We ran r2SCAN meta-GGA on monoclinic La6CS5 (C2/m) and found that its stiffness matrix element C46 is 23.9 GPa.
When cubic Nb15In (Pm-3m) is calculated with r2SCAN meta-GGA, the stiffness matrix element C11 is 244 GPa, the stiffness matrix element C12 is 131 GPa and the stiffness matrix element C44 is 25.0 GPa.
We ran r2SCAN meta-GGA on Sc2MgZr2 (P-3m1) and found that its stiffness matrix element C11 is 115 GPa, its stiffness matrix element C12 is 44.2 GPa, its stiffness matrix element C13 is 30.7 GPa, its stiffness matrix element C33 is 137 GPa, its stiffness matrix element C44 is 31.5 GPa and its stiffness matrix element C14 is -10.9 GPa.
When triclinic C17H14CoN2O4 (P-1) is calculated with r2SCAN+rVV10, the stiffness matrix element C24 is -2.3 GPa, the stiffness matrix element C25 is 0.2 GPa, the stiffness matrix element C26 is -0.5 GPa, the stiffness matrix element C34 is -3.7 GPa, the stiffness matrix element C35 is 0.3 GPa and the stiffness matrix element C36 is -1.5 GPa.
We ran r2SCAN meta-GGA on Mn3Ir4Al (Pmmm) and found that its stiffness matrix element C44 is 92.9 GPa, its stiffness matrix element C55 is 149 GPa and its stiffness matrix element C66 is 153 GPa.
We ran r2SCAN+rVV10 on chalcopyrite LiGaTe2 (I-42d) and found that its stiffness matrix element C11 is 44.3 GPa, its stiffness matrix element C12 is 20.6 GPa, its stiffness matrix element C13 is 27.7 GPa, its stiffness matrix element C33 is 44.2 GPa, its stiffness matrix element C44 is 21.9 GPa and its stiffness matrix element C66 is 15.2 GPa.
We ran r2SCAN+rVV10 on Pt2GeBi3 (Pm) and found that its stiffness matrix element C46 is 1.5 GPa.
We ran r2SCAN meta-GGA on LaTiSi (P4/nmm) and found that its stiffness matrix element C11 is 116 GPa, its stiffness matrix element C12 is 55.2 GPa, its stiffness matrix element C13 is 37.8 GPa, its stiffness matrix element C33 is 86.7 GPa, its stiffness matrix element C44 is 40.8 GPa and its stiffness matrix element C66 is 61.6 GPa.